Calculations on ZnAl6SnN8 (space group Pm) (-4.5% uniaxial strain along [010]) with r2SCAN+D3(BJ) yield a calculated Eg^dir of 2.471 eV.

Calculations on CdMgO6Zn4 (space group Cm) with PBEsol yield a unit-cell parameter a of 17.20 Å, a unit-cell parameter b of 3.283 Å, a c of 5.283 Å, a mass per unit volume of 5.503 g/cm3, an average nearest-neighbor distance ⟨dNN⟩ of 1.981 Å and a β (conventional cell) of 90.52 degrees.

With PBE+D3(BJ), we obtain for Mo3Se8Ta (space group P-6m2) an average volume per atom of 20.1 A^3/atom.

Calculations on Al3As7Ga4 (space group R3m) with GFN1-xTB (tight binding) yield a Debye temperature (elastic) of 292.6 K.

Calculations on AlGaIn2N6Sc2 (space group Pm) (+0.5% biaxial strain parallel to (010)) with PBE yield a calculated Eg^dir of 1.643 eV.

Calculations on ordered Mo0.25W0.75S1.5Se0.5 (space group Cm) (+0.8% [001] uniaxial strain) with r2SCAN yield a hole effective mass mh* harmonically averaged over directions of 0.663 m_0.

Calculations on Bi2Hg3 (space group P-3m1) with PET-OMAD-S (machine-learned potential) (remark: doubtful: it relaxed to a cell whose proportions differ from the given one's by over 8%) yield a frequency of the lowest Γ-point optical mode (negative values denote imaginary frequencies) of 37.69 cm-1.

Calculations on ordered In0.5Al0.5YN2 (space group P-4m2) with LDA (remark: doubtful: the gap is so narrow that the bands may be inverted) yield a hole effective mass mh* harmonically averaged over directions of 2.398 m_0.